Simulation summary

formula	symmetry	system	functional	remark	result
Sc3Si5 on aluminum antimonide (110)	-	-	r2SCAN meta-GGA	-	interfacial energy γ 0.615 J/m2
cubic strontium chloride (110) on rhombohedral RbSmO2(10-14)	-	-	r²SCAN+rVV10	-	work of separation W_sep 0.577 J/m2; smallest cross-interface atomic separation 2.39 Å; interface dipole potential 1.08 eV
fcc gold(111) on cubic calcium fluoride (111)	-	-	r²SCAN+rVV10	this method failed a lab check: work of separation	work of separation W_sep 0.428 J/m2
monolayer Bi2Te2S stacked on monolayer zirconium nitride bromide	-	-	r²SCAN+rVV10	-	binding energy between the layers 13.2 meV/Å²; van der Waals gap 3.64 Å; interface dipole energy 0.0605 eV
cubic magnesium sulfide (100)/orthorhombic strontium stannate (010) heterointerface	-	-	r²SCAN+rVV10 with HSE06 band edges	-	ΔE_v (film relative to the substrate) 1.02 eV; ΔE_c (film relative to the substrate) 1.28 eV
cubic potassium bromide (100)/cubic sodium fluoride (100) heterointerface	-	-	r²SCAN+rVV10 with HSE06 band edges	-	ΔE_v (film relative to the substrate) 2.03 eV; ΔE_c (film relative to the substrate) -1.29 eV
P63/mmc AuSn(10-11) on P63/mmc BN(0001), fit 2	-	-	r²SCAN+rVV10 with HSE06 band edges	this method failed a lab check: a barrier's change between two metals on one substrate	Schottky barrier to the conduction band 2.82 eV; Schottky barrier to the valence band 2.70 eV
monoclinic alumina(100)/chalcopyrite CuBS2(110) heterointerface	-	-	r²SCAN+rVV10 with HSE06 band edges	-	ΔE_v (film relative to the substrate) -1.64 eV; ΔE_c (film relative to the substrate) 2.26 eV
Y3MgNi2Rh3	I4mm	-	r2SCAN meta-GGA	-	elastic shear modulus 37 GPa; Young's modulus 99 GPa
hexagonal YCu5(10-10)/hexagonal aluminum nitride (10-10) Schottky contact, lattice match 2	-	-	r²SCAN+rVV10 with HSE06 band edges	this method failed a lab check: a barrier's change between two metals on one substrate	Schottky barrier to the conduction band 2.64 eV; Schottky barrier to the valence band 3.01 eV
monolayer WSi2N4 on W(111)	-	-	r²SCAN+rVV10	-	unrelaxed work of separation W_sep 0.483 J/m2; equilibrium interlayer distance d_eq 2.89 Å; contact work function 4.34 eV; ΔE_vac on adding the sheet -1.03 eV
Im-3m Cr(111) on R-3c Al2O3(0001)	-	-	r²SCAN+rVV10	this method failed a lab check: work of separation	work of separation W_sep 1.89 J/m2
cubic calcium(100) on titanium disilicide (111) [Fddd]	-	-	r²SCAN+rVV10	-	work of separation W_sep 1.96 J/m2; smallest cross-interface atomic separation 2.83 Å; ΔΦ (film relative to the substrate) -1.75 eV
orthorhombic TcP3(100) on pyroxene-type BiGaO3(001)	-	-	r²SCAN+rVV10	-	work of separation W_sep 1.39 J/m2; smallest cross-interface atomic separation 1.56 Å; interface dipole potential 0.205 eV
ScTi14Re5OsB18	Pm	-	r2SCAN meta-GGA	-	work of adhesion W_ad on Cu(111) (r2SCAN) 3.62 J/m2; ratio of work of adhesion to work of cohesion for the interface with Cu(111) (DFT-r2SCAN) 1.15
cubic potassium chloride (110)/tetragonal silver indium selenide (101) heterointerface	-	-	r²SCAN+rVV10 with HSE06 band edges	-	ΔE_v (film relative to the substrate) -2.17 eV; ΔE_c (film relative to the substrate) 3.54 eV
Hf3TaO	Pm-3m	-	r2SCAN meta-GGA	-	B_0 169 GPa
Sc5Zr4N10	C2/m	-	r2SCAN meta-GGA	-	driving force (−ΔE) for reaction with solid copper 0.00 eV per Cu atom; first-stage gravimetric Cu uptake capacity 0.0 %
TiNi4PtAl2	I4/mmm	partner: Cu(001), face: (0 0 1)	DFT (PBEsol)	-	work of adhesion to Cu(001) (PBEsol) 4.24 J/m2; PBEsol wetting ratio with Cu(001) 1.16
LiCa2YHf3ZrO12	P41	(102) surface plane	r2SCAN meta-GGA	-	surface energy per unit area 1.50 J/m2
interface of InP0.6875As0.3125 with In0.9375Ga0.0625As0.1875P0.8125, coherently strained to (001)-oriented InP	-	-	HSE06 + spin-orbit coupling	-	ΔE_c (second layer relative to the first layer) 0.0674 eV; ΔE_v (first layer relative to the second layer) 0.105 eV; computed E_g(first layer) 1.02 eV; computed E_g(second layer) 1.19 eV
Y2BiInTa2O12	P2/c	-	DFT (PBEsol)	-	magnetic moment per atom 0.00 Bohr magnetons per atom
cubic potassium magnesium fluoride (100)/cubic boron nitride (100) heterointerface	-	-	r²SCAN+rVV10 with HSE06 band edges	-	ΔE_v (film relative to the substrate) -4.87 eV; ΔE_c (film relative to the substrate) -0.861 eV
trigonal silicon nitride (10-10) on cubic SiGe(110)	-	-	r²SCAN+rVV10	-	work of separation W_sep 2.58 J/m2; smallest cross-interface atomic separation 1.77 Å; interface dipole potential 1.12 eV